When a Zn atom (bonded to 4 O; 3.35 Å from the defect) at an O vacancy holding two H (charge 0; as two H on metals; the missing O was bonded to 2 In and 2 Zn; nearest metals Zn at 1.8 Å, Zn at 2.0 Å, In at 2.2 Å, Ga at 3.4 Å and Ga at 3.5 Å) in amorphous phase of InGaZnO4 (270 K/ps quench) is calculated with DFT-r2SCAN (remark: such values missed their lab check; a learned potential made the glass; includes a lasting rearrangement of the glass), the ⁶⁷Zn NMR quadrupolar coupling parameter C_Q is 24.9 MHz and the EFG tensor asymmetry is 0.26.